Computed values

compound & space group & functional & volume [Å3/atom] \\
\hline
C6N6O3 & P21, monoclinic & HSE06+D3 & 13.5 \\
Al2VO4 & P4122 & r²SCAN & 9.5 \\
Cr6Ge6HfTi5 & Amm2, orthorhombic & r²SCAN & 15.3 \\
BaFe2O3 & I41/amd, tetragonal & HSE & 15.5 \\